wurtzite BeO (P63mc), interstitial B, charge +3, no free-carrier scattering, 1e20 defects/cm³, averaged over directions | HSE06 (partly with r2SCAN force constants) + T-matrix and Boltzmann transport (remark: the same calculation in r2SCAN missed its lab check on dopants that give free carriers; the defect's scattering is probably a little low) | κ_ph at T = 200 K: 247 W m-1 K-1 | κ_ph at T = 400 K: 124 W m-1 K-1 | κ_ph at T = 600 K: 90.5 W m-1 K-1
InP, arsenic substitutional on indium (As(In)), charge +1, 1 unpaired electron, no free-carrier scattering, 1e20 defects/cm³ | HSE06 (partly with r2SCAN force constants) + T-matrix and Boltzmann transport (remark: the same calculation in r2SCAN missed its lab check on dopants that give free carriers; the defect's scattering is probably a little low; leaves out scattering by the defect's spin or reorientation; from a small supercell, whose images affect the defect strongly) | κ_ph at T = 200 K: 27.1 W m-1 K-1 | κ_ph at T = 400 K: 16.5 W m-1 K-1 | κ_ph at T = 600 K: 12.1 W m-1 K-1
α-Ga2O3, phosphorus substitutional on oxygen (P(O)), charge +5, P relaxed off the site, like an interstitial beside a vacancy, no free-carrier scattering, 1e20 defects/cm³, averaged over directions | PBEsol (partly with r2SCAN force constants) + T-matrix and Boltzmann transport (remark: the same calculation in r2SCAN missed its lab check on dopants that give free carriers; the defect's scattering is probably a little low) | κ_ph at T = 200 K: 12.9 W m-1 K-1 | κ_ph at T = 400 K: 7.50 W m-1 K-1 | κ_ph at T = 600 K: 5.50 W m-1 K-1
4H-SiC (P63mc), titanium at an interstitial site (Ti(i)), 4H polytype, charge +2, 2 unpaired electrons, no free-carrier scattering, 1e20 defects/cm³, averaged over directions | HSE06 (partly with r2SCAN force constants) + T-matrix and Boltzmann transport (remark: the same calculation in r2SCAN missed its lab check on dopants that give free carriers; the defect's scattering is probably a little low; leaves out scattering by the defect's spin or reorientation; from a small supercell, whose images affect the defect strongly) | κ_ph at T = 200 K: 399 W m-1 K-1 | κ_ph at T = 400 K: 167 W m-1 K-1 | κ_ph at T = 600 K: 112 W m-1 K-1
GaN, palladium substitutional on gallium (Pd(Ga)), neutral, 3 unpaired electrons, 1e20 defects/cm³, averaged over directions | PBEsol (partly with r2SCAN force constants) + T-matrix and Boltzmann transport (remark: the same calculation in r2SCAN missed its lab check; leaves out scattering by the defect's spin or reorientation) | κ_ph at T = 200 K: 170 W m-1 K-1 | κ_ph at T = 400 K: 90.5 W m-1 K-1 | κ_ph at T = 600 K: 63.8 W m-1 K-1
rutile SnO2 (P42/mnm), Se on O's site, neutral, Se relaxed off the site, 1e20 defects/cm³, averaged over directions | HSE06 (partly with r2SCAN force constants) + T-matrix and Boltzmann transport (remark: the same calculation in r2SCAN missed its lab check) | κ_ph at T = 200 K: 47.8 W m-1 K-1 | κ_ph at T = 400 K: 25.2 W m-1 K-1 | κ_ph at T = 600 K: 17.2 W m-1 K-1